According to DFT-LDA, the (100) orthorhombic Al1 Au2 Sr2 surface [Fdd2] (5.4 Å thick) (remark: doubtful: it includes the strain energy of another functional's geometry) has a surface energy γ of 1.06 J/m2.